orthorhombic In₅GaP₂Sb₄ (space group Pmm2, no. 25), In-site Cd (Cd_In) (site 4 of 5), 1 in every 10 substituted by DFT-HSE06 (remark: doubtful: it includes the strain energy of another functional's geometry) → substitution energy 0.69 eV
trigonal Mg₂ZrPt₃ (space group P3̄m1, no. 164), Mg-site In (In_Mg) (site 3 of 3), 1 in every 12 substituted by vdW-DF2 (remark: doubtful: it includes the strain energy of another functional's geometry) → substitution energy 1.35 eV